an isolated pair of neutral Cu and Hf atoms, lowest electronic state found, head-on collision, by centre-of-mass energy; scalar-relativistic r2SCAN (remark: not checked against measurements); r_min(E = 300 eV) 0.853 Å; r_min(E = 1000 eV) 0.646 Å; r_min(E = 3000 eV) 0.4716 Å
Ar + Cd system (two neutral atoms in free space), lowest-lying state found, central collision (b = 0), energy in the centre-of-mass frame; scalar-relativistic r2SCAN (remark: not checked against measurements); r_min(E = 1 eV) 2.425 Å; r_min(E = 3 eV) 2.064 Å; r_min(E = 10 eV) 1.699 Å; r_min(E = 30 eV) 1.392 Å; r_min(E = 100 eV) 1.069 Å; r_min(E = 300 eV) 0.817 Å
K + Br system (two neutral atoms in free space), lowest-lying state found, central collision (b = 0), energy in the centre-of-mass frame; scalar-relativistic PBE0 (remark: not checked against measurements); r_min(E = 1000 eV) 0.536 Å; r_min(E = 3000 eV) 0.3646 Å
Ni + Sr system (two neutral atoms in free space), lowest-lying state found, central collision (b = 0), energy in the centre-of-mass frame; scalar-relativistic MP2 (remark: not checked against measurements); r_min(E = 100 eV) 1.007 Å; r_min(E = 300 eV) 0.800 Å; r_min(E = 1000 eV) 0.593 Å; r_min(E = 3000 eV) 0.4123 Å
an isolated pair of neutral Ni and Pb atoms, lowest electronic state found, head-on collision, by centre-of-mass energy; scalar-relativistic PBE0 (remark: not checked against measurements); r_min(E = 1000 eV) 0.667 Å; r_min(E = 3000 eV) 0.4906 Å
P + Pd system (two neutral atoms in free space), lowest-lying state found, central collision (b = 0), energy in the centre-of-mass frame; scalar-relativistic PBE0 (remark: not checked against measurements); r_min(E = 1000 eV) 0.541 Å; r_min(E = 3000 eV) 0.3695 Å
Fe + Pd system (two neutral atoms in free space), lowest-lying state found, central collision (b = 0), energy in the centre-of-mass frame; scalar-relativistic MP2 (remark: not checked against measurements; less sure, as one determinant describes the pair poorly; far from CCSD(T), as second order isn't enough); r_min(E = 10 eV) 1.499 Å
C + Ne system (two neutral atoms in free space), lowest-lying state found, central collision (b = 0), energy in the centre-of-mass frame; scalar-relativistic Hartree-Fock (remark: not checked against measurements); r_min(E = 1000 eV) 0.2438 Å; r_min(E = 3000 eV) 0.1332 Å
an isolated pair of neutral Rb and Y atoms, lowest electronic state found, head-on collision, by centre-of-mass energy; scalar-relativistic ωB97M-V (remark: not checked against measurements); r_min(E = 1000 eV) 0.636 Å; r_min(E = 3000 eV) 0.4551 Å
P + Nb system (two neutral atoms in free space), lowest-lying state found, central collision (b = 0), energy in the centre-of-mass frame; scalar-relativistic MP2 (remark: not checked against measurements); r_min(E = 3000 eV) 0.3549 Å
Ca + Os system (two neutral atoms in free space), lowest-lying state found, central collision (b = 0), energy in the centre-of-mass frame; scalar-relativistic LDA (remark: not checked against measurements; lacks spin-orbit coupling, which matters here); r_min(E = 1 eV) 1.670 Å; r_min(E = 3 eV) 1.599 Å; r_min(E = 10 eV) 1.462 Å; r_min(E = 30 eV) 1.287 Å; r_min(E = 100 eV) 1.055 Å
Ca + Hf system (two neutral atoms in free space), lowest-lying state found, central collision (b = 0), energy in the centre-of-mass frame; scalar-relativistic LDA (remark: not checked against measurements); r_min(E = 300 eV) 0.834 Å; r_min(E = 1000 eV) 0.604 Å; r_min(E = 3000 eV) 0.4308 Å